Simulation summary

DFT (PBEsol) gives ordered Ta0.75Nb0.25SiC2 (space group I-4m2) a density of states within about 0.4 eV of the Fermi level of 0.523 states/eV per atom and an energy of mixing from NbSiC2 and TaSiC2 in the P-4m2 structure of -0.267 meV/atom.
DFT (PBEsol) gives Cd substituting for Pd in Ti2PdZn (space group P4/mmm) (under -1% of biaxial strain in the (001) plane, 1 in 8) a density of states within about 0.4 eV of the Fermi level of 1.065 states/eV per atom.
LAK gives indium on the tin site in ordered Sn0.25Si0.25Ge0.5 (space group P3m1) (doped with 25% indium) a density of states within about 0.4 eV of the Fermi level of 0.126 states/eV per atom.
TPSS predicts that oxygen on the nitrogen site (site 8 of 8) in TaWTi2N4 (space group P3m1) (doped with 12.5% oxygen) has a density of states within about 0.4 eV of the Fermi level of 0.402 states/eV per atom.
DFT (r2SCAN) predicts that rock-salt HfN has a density of states within about 0.4 eV of the Fermi level of 0.295 states/eV per atom.
DFT-LDA predicts that the (1 0 0) IrPtSi2 surface (space group Pmn21) (slab thickness = 3.5 Å) has a density of states within about 0.4 eV of the Fermi level of 0.606 states/eV per atom.
PBE+D3(BJ) gives iodine on the tellurium site (site 2 of 4) in NbWTe4 (space group Cm) (on 1 of 24 sublattice sites) (remark: doubtful: the average over energy may be far from the value at the Fermi level itself, and can even change the other way) a density of states within about 0.4 eV of the Fermi level of 0.442 states/eV per atom.
r2SCAN+SOC gives a neutral carbon interstitial in HfTa2Mo2C5 (space group C2/m) (30-atom simulation cell) a density of states within about 0.4 eV of the Fermi level of 0.340 states/eV per atom.
DFT (PBEsol) predicts that niobium on the titanium site in gamma-TiAl (on 1 of 16 sublattice sites) has a density of states within about 0.4 eV of the Fermi level of 0.846 states/eV per atom.
DFT (PBEsol) gives a neutral Cu vacancy in Ti2CuAl (space group P4/mmm) (32-atom cell) a density of states within about 0.4 eV of the Fermi level of 1.065 states/eV per atom.
DFT (PBE) gives Mg6AgIn (space group P4/mmm) a density of states within about 0.4 eV of the Fermi level of 0.406 states/eV per atom.
DFT (r2SCAN) predicts that a neutral aluminum-site vacancy (next to 9 Al and 5 Ru) in Ru2Al3 (space group I4/mmm) (25-atom simulation cell) has a density of states within about 0.4 eV of the Fermi level of 0.419 states/eV per atom.